Simulation summary

Task: estimate the r2SCAN result for PdPtNi6 (P-6m2) (spins ferromagnetic).
Answer: electronic DOS in a window of about ±0.2 eV centered on the Fermi energy 1.692 states/eV per atom, spin polarisation of the electronic states near the Fermi level -83.98 % and maximum local spin moment 0.818 μB

Q: What does PBEsol give for Cd₄Mg₃S₂Se₅ (R3m, no. 160) (under biaxial strain of +2.4% in the (11-20) plane, other dimensions fixed)?
A: The E(ε) − E(0) is 11.16 meV/atom and the mean in-plane stress σ∥ (positive = tensile) is 3.609 GPa.

Q: What does r2SCAN give for BiInSb₂Te₆ (Imm2, no. 44)?
A: The electronic DOS in a window of about ±0.2 eV centered on the Fermi energy is 0.440 states/eV per atom.

Q: What does r2SCAN give for Sr₃MnO (Pm-3m, no. 221)?
A: The ρ is 3.858 g/cm3, the mean nearest-neighbour distance is 2.836 Å, the a-axis length is 5.238 Å and the average nearest-neighbor distance at the 12-coordinate Mn site is 3.704 Å.